Simulation summary

crystal & space group & case & method & remark & migration energy E$_{m}$ [eV] \\
\hline
cubic elemental tantalum & Im-3m & jump of one solute Hf atom into a neighboring Ta vacancy, jump distance 2.86 Å, fractional displacement (0.5, 0.5, 0.5) & r²SCAN & not checked against measurements & 0.59 \\
hexagonal elemental ruthenium & P6$_{3}$/mmc & jump of one solute Pd atom into a neighboring Ru vacancy, jump distance 2.7 Å, fractional displacement (1, 1, 0) & GGA-PBEsol & not checked against measurements & 1.96 \\